DFT results

When the reaction Al(acac)(CH3)* → Al(acac)* + CH3* on Ru(0001) (acac: acetylacetonate) is calculated with harmonic transition-state theory on rev-vdW-DF2 (remark: this method missed its lab check on barriers), the log10 of the forward rate constant in s⁻¹ (200 °C) is 3.6, the log10 of the forward rate constant in s⁻¹ (300 °C) is 5.2, the log10 of the forward rate constant in s⁻¹ (400 °C) is 6.3 and the log10 of the backward rate constant in s⁻¹ (300 °C, per site at unit coverages) is 7.3.
When the reaction Si(CH3)2(OCH(CH2N(CH3)2)(CH3))* → Si(CH3)(OCH(CH2N(CH3)2)(CH3))* + CH3* on Cu(111) is calculated with harmonic transition-state theory on optB88-vdW//rev-vdW-DF2 (remark: the same calculation in rev-vdW-DF2 missed its lab check on barriers), the log10 of the forward rate constant in s⁻¹ (200 °C) is 1.8, the log10 of the forward rate constant in s⁻¹ (300 °C) is 3.9, the log10 of the forward rate constant in s⁻¹ (400 °C) is 5.3 and the log10 of the backward rate constant in s⁻¹ (300 °C, per site at unit coverages) is 9.9.
We ran harmonic transition-state theory on rev-vdW-DF2 on the reaction TiCpCl3* + H* → TiCpCl2* + HCl* on Si-terminated C54-TiSi2(111) (remark: this method missed its lab check on barriers; only an estimate, as no saddle converged) and found that its log10 of the forward rate constant in s⁻¹ (200 °C, per site at unit coverages) is 2.4, its log10 of the forward rate constant in s⁻¹ (300 °C, per site at unit coverages) is 4.1, its log10 of the forward rate constant in s⁻¹ (400 °C, per site at unit coverages) is 5.3 and its log10 of the backward rate constant in s⁻¹ (300 °C, per site at unit coverages) is 9.6.
We ran harmonic transition-state theory on RPBE//rev-vdW-DF2 on the surface dissociation step CH2C(O)CHCCH* + * → CH2CCHCCH* + O* on Al/Ir-terminated IrAl(110) and found that its log10 of the forward rate constant in s⁻¹ (200 °C) is -1.8, its log10 of the forward rate constant in s⁻¹ (300 °C) is 0.8, its log10 of the forward rate constant in s⁻¹ (400 °C) is 2.7 and its log10 of the backward rate constant in s⁻¹ (300 °C, per site at unit coverages) is 4.2.
We ran harmonic transition-state theory on rev-vdW-DF2 on CH3CCH2(a) → CH3(a) + CH2C(a), TiN(100), N/Ti termination (remark: this method missed its lab check on barriers) and found that its log10 of the forward rate constant in s⁻¹ (200 °C) is -3.0, its log10 of the forward rate constant in s⁻¹ (300 °C) is -0.4, its log10 of the forward rate constant in s⁻¹ (400 °C) is 1.4 and its log10 of the backward rate constant in s⁻¹ (300 °C, per site at unit coverages) is 5.9.
We ran harmonic transition-state theory on RPBE//rev-vdW-DF2 on the reaction Mo((CH3)3CN)2(N(CH3)2)2* + O* → Mo(CH3C(CH2)(CH3)N)((CH3)3CN)(N(CH3)2)2* + OH* on Mo(110) precovered with 9.1 O per nm² (1.75 nm² cell) (remark: the layer rearranges into a higher form than its reference, and a lower one may exist; may be too fast, as any rise to the separated fragments isn't counted) and found that its log10 of the forward rate constant in s⁻¹ (200 °C, per site at unit coverages) is -1.9, its log10 of the forward rate constant in s⁻¹ (300 °C, per site at unit coverages) is 0.7 and its log10 of the forward rate constant in s⁻¹ (400 °C, per site at unit coverages) is 2.6.
When SiFI2* ⟶ SiI2* + F* at the Si-terminated (011) facet of RhSi (MnP structure type, lattice constants b < a < c) is calculated with harmonic transition-state theory on RPBE//rev-vdW-DF2 (remark: a lower path, on which other bonds change too, may exist), the log10 of the forward rate constant in s⁻¹ (200 °C) is 6.8, the log10 of the forward rate constant in s⁻¹ (300 °C) is 7.8, the log10 of the forward rate constant in s⁻¹ (400 °C) is 8.5 and the log10 of the backward rate constant in s⁻¹ (300 °C, per site at unit coverages) is 4.2.
We ran harmonic transition-state theory on optB88-vdW//rev-vdW-DF2 on CH3NC(CH3)NCH* → CH3NC(CH3)NC* + H* on Rh(111) (remark: the same calculation in rev-vdW-DF2 missed its lab check on barriers; no saddle, as the path falls straight to the products) and found that its log10 of the forward rate constant in s⁻¹ (200 °C) is 7.9, its log10 of the forward rate constant in s⁻¹ (300 °C) is 8.8, its log10 of the forward rate constant in s⁻¹ (400 °C) is 9.5 and its log10 of the backward rate constant in s⁻¹ (300 °C, per site at unit coverages) is 5.7.
We ran harmonic transition-state theory on r2SCAN+rVV10//rev-vdW-DF2 on splitting of chemisorbed SiFI into adsorbed SiF and an iodine adatom on Si-terminated NbSi2(10-12) (remark: the same calculation in rev-vdW-DF2 missed its lab check on barriers) and found that its log10 of the forward rate constant in s⁻¹ (200 °C) is 11.7, its log10 of the forward rate constant in s⁻¹ (300 °C) is 11.8, its log10 of the forward rate constant in s⁻¹ (400 °C) is 11.9 and its log10 of the backward rate constant in s⁻¹ (300 °C, per site at unit coverages) is 3.0.
When the H2O* + I* -> HI* + OH* step on the Al-terminated θ-CuAl2(001) slab is calculated with harmonic transition-state theory on optB88-vdW//rev-vdW-DF2 (remark: the same calculation in rev-vdW-DF2 missed its lab check on barriers), the log10 of the forward rate constant in s⁻¹ (200 °C, per site at unit coverages) is 6.6, the log10 of the forward rate constant in s⁻¹ (300 °C, per site at unit coverages) is 7.6, the log10 of the forward rate constant in s⁻¹ (400 °C, per site at unit coverages) is 8.3 and the log10 of the backward rate constant in s⁻¹ (300 °C, per site at unit coverages) is 10.2.
When splitting of chemisorbed SiBr4 into adsorbed SiBr3 and a bromine adatom on Si-terminated TaSi2(10-12) is calculated with harmonic transition-state theory on r2SCAN+rVV10//rev-vdW-DF2 (remark: the same calculation in rev-vdW-DF2 missed its lab check on barriers), the log10 of the forward rate constant in s⁻¹ (200 °C) is 8.2, the log10 of the forward rate constant in s⁻¹ (300 °C) is 9.0, the log10 of the forward rate constant in s⁻¹ (400 °C) is 9.5, the log10 of the backward rate constant in s⁻¹ (300 °C, per site at unit coverages) is -3.3 and the log10 of the reaction probability per collision from the gas (300 °C) is -3.4.
We ran harmonic transition-state theory on optB88-vdW//rev-vdW-DF2 on the reaction Pt(CH3)3(Cp)* → Pt(CH2)(CH3)2(Cp)* + H* on Si-terminated PtSi(011) (axes b < a < c) (remark: the same calculation in rev-vdW-DF2 missed its lab check on barriers) and found that its log10 of the forward rate constant in s⁻¹ (200 °C) is 0.5, its log10 of the forward rate constant in s⁻¹ (300 °C) is 2.5, its log10 of the forward rate constant in s⁻¹ (400 °C) is 3.9, its log10 of the backward rate constant in s⁻¹ (300 °C, per site at unit coverages) is -16.0 and its log10 of the reaction probability per collision from the gas (300 °C) is -7.9.